Computed values

Q: What does r2SCAN give for tetragonal TaGa2Al (space group I4/mmm)?
A: The electronic DOS at the Fermi energy is 0.15 per eV per atom.

Task: estimate the r2SCAN result for tetragonal Fe3Rh (space group P4/mmm).
Answer: electronic DOS at the Fermi energy 0.31 per eV per atom

Task: estimate the r2SCAN result for rhombohedral Mg3Al4 (space group R-3m).
Answer: electronic DOS at the Fermi energy 0.34 per eV per atom

Task: estimate the r2SCAN result for Mg3Au3Ga8 (space group Immm).
Answer: electronic DOS at the Fermi energy 0.19 per eV per atom

Q: What does r2SCAN give for orthorhombic ScCuIn2 (space group Cmcm)?
A: The electronic DOS at the Fermi energy is 0.44 per eV per atom.

Task: estimate the r2SCAN+rVV10 result for Ba6Au2Zn (space group Fmmm).
Answer: electronic DOS at the Fermi energy 0.93 per eV per atom

Q: What does r2SCAN give for tetragonal Mg4CrRh5 (space group P4/mmm)?
A: The electronic DOS at the Fermi energy is 0.54 per eV per atom.

Q: What does r2SCAN give for orthorhombic MgHf3Pt2 (space group Pmc21)?
A: The electronic DOS at the Fermi energy is 0.59 per eV per atom.